Computed values

Formula	Symmetry	System	Method	Result
LaSeF	R-3m, No. 166	-	DFT (PBEsol)	elastic Debye temperature θ_D 214.4 K
Ca2ZrFeO6	Fm-3m	on the lattice of Ba2ZrFeO6	PET-OMat-S (machine-learned potential)	softest optical mode frequency at q = 0 (negative if unstable) -174.3 cm^-1
LaYSc2Au4Al4	C2/m, No. 12	-	PET-OMAD-S (machine-learned potential)	Voigt–Reuss–Hill shear modulus 42.60 GPa; isotropic Young's modulus in the Voigt–Reuss–Hill (VRH) scheme 110.6 GPa; Poisson's ratio ν_H in the Hill approximation 0.299; polycrystalline longitudinal sound velocity 4.211 km/s; aggregate shear-wave velocity V_S 2.256 km/s; elastic Debye temperature θ_D 276.1 K
CdHfN2	R-3m	+1.6% biaxial strain in the (0001) plane	DFT (PBEsol)	E_strained − E_unstrained 8.368 meV per atom; mean in-plane stress σ_∥ (positive = tensile) 6.583 GPa
SrLa2TiO6	R-3, No. 148	on the lattice of CaLa2TiO6	evGW0@r2SCAN	calculated lowest direct band-gap energy E_dir 6.130 eV
Sr6HfO8	Fm-3m, No. 225	-	DFT (PBEsol)	formation energy from the elements -3.04 eV atom⁻¹
HfZr2C2	C2/m	-	DFT (LDA)	near-Fermi-level density of states (DOS, window half-width ≈ 0.4 eV) 0.460 states/eV per atom
SrTeF6	C2/m, No. 12	-	hybrid DFT (HSE06)	softest optical mode frequency at q = 0 (negative if unstable) 20.91 cm^-1